Computed values

With r2SCAN+rVV10, we obtain for the etch step (*Si)2SiCl2 → the surface without it + SiCl2(g) (SiCl2 leaving; once the site has reacted with 1 Cl2) on Si(111) with one Cl on each top Si atom (1.15 nm² slab cell) (remark: a structure isn't fully relaxed; an adsorbed atom starts beneath the surface; includes the strain of a crowded layer; its electronic state is in doubt) a Si-Si distance at the transition state (a bond that the reaction breaks, shorter of two) of 3.06 Å, a Si-Si distance at the transition state (a bond that the reaction breaks, longer of two) of 3.50 Å and a lower bound on the transition state's imaginary frequency of 99 cm-1. Calculations on cation–anion codoped Pca2₁ ZrO<sub>2</sub> (Sc on 6.25% of cation sites, H on 3.12% of anion sites) (fully relaxed, single Zr<sub>30</sub>Sc<sub>2</sub>O<sub>62</sub>H<sub>2</sub> SQS) with HSE06 (remark: not checked against measurements) yield a mean optical permittivity of 4.68. Calculations on a bilayer of GaSe-type Ga2SSe (Se-Ga-Ga-S from the bottom) on ZrS2 in AbC AccA stacking (site order bottom to top, uppercase = anion, coherently strained layers) with optB86b-vdW (remark: not checked against measurements; sensitive to the choice of valence shells) yield an interlayer spacing between the facing atomic planes of 3.067 Å. With GGA-PBEsol, we obtain for layered hexagonal (held flat) ZnS with Mg on 8.33% of the cation sites (stress-free, one quasi-random Zn44Mg4S48 cell) (remark: not checked against measurements) a lattice constant a of 3.970 Å and a lattice constant c of 5.664 Å. With r2SCAN+rVV10, we obtain for the point defect Pd<sub>Mo</sub> in 3R-molybdenum(IV) sulfide (remark: the spin is unsure; a lower state may be missing) a unpaired electrons (charge -1) of 1 and a local moment on the Pd atom (charge -1, in its PAW sphere) of 0.05 μB. Calculations on an In atom (neighbours O at 2.05, 2.08, 2.16, 2.27 and 2.29 Å; nearest metal Ga at 3.00 Å) in amorphous InGaO_x (In/Ga = 2/1) (quenched sample no. 8, free of defects) with HSE06 ΔSCF on r2SCAN geometries (remark: not checked against measurements; a learned potential made the glass) yield a core-level In 3d binding-energy shift (relative to its element's mean in the defect-free film) of 0.35 eV. With ωB97X-D3(BJ), we obtain for gaseous Mo(NCMe)2⁻ (quartet, anion of: bis(acetonitrile)molybdenum) a N-Mo-N angle of 149 degrees. Calculations on the reaction H2O → OH* + H* (dissociative adsorption) on bare Al(111) (1.10 nm² cell) with RPBE//r2SCAN+rVV10 (remark: r2SCAN+rVV10 missed its lab check on barriers) yield an activation barrier (from the adsorbed state) of 0.74 eV, a transition-state energy (relative to the separated reactants) of 0.68 eV and a reverse barrier of 0.83 eV.